First-principles data

Compound & Space group & Method & Result \\
\hline
Ac2MgRhO6 & P21/c & DFT-r2SCAN & nearest-neighbour bond length d(Rh–O) 1.97 Å; nearest-neighbour bond length d(Mg–O) 2.03 Å; nearest-neighbour bond length d(Ac–O) 2.56 Å \\
BaMg4Si2 & Cmmm & DFT-r2SCAN & dNN(Si–Si) 2.52 Å; nearest-neighbour bond length d(Mg–Si) 2.76 Å; nearest-neighbour bond length d(Ba–Si) 3.46 Å \\
Mg3RuAg2In3 & P-62m & DFT-r2SCAN & nearest-neighbour bond length d(Ru–In) 2.73 Å; nearest-neighbour bond length d(Ag–In) 2.85 Å; nearest-neighbour bond length d(Mg–Ru) 2.94 Å \\
LaMnFeGe2 & I-4m2 & DFT-r2SCAN & nearest-neighbour bond length d(Fe–Ge) 2.51 Å; nearest-neighbour bond length d(Mn–Ge) 2.51 Å; nearest-neighbour bond length d(La–Ge) 3.23 Å \\